First-principles data

1. AgAsO3 (C2/m), electron carriers: r²SCAN + SOC (remark: The undoped crystal's own electrons and holes change the coefficient by 10 μV/K or more up to 10¹⁸ per cm³ at 900 K, and the second set's often at heavier doping and lower temperature too. Those values hang on the gap, and on giving electrons and holes the same relaxation time. r2SCAN usually makes a gap too narrow. HSE06 gives these bands a gap of 1.97 eV) thermopower at 300 K for a doping level of 1e+18 cm⁻³ -336 μV K⁻¹, thermopower at 300 K for a doping level of 1e+19 cm⁻³ -154 μV K⁻¹, thermopower at 300 K for a doping level of 1e+20 cm⁻³ -43 μV K⁻¹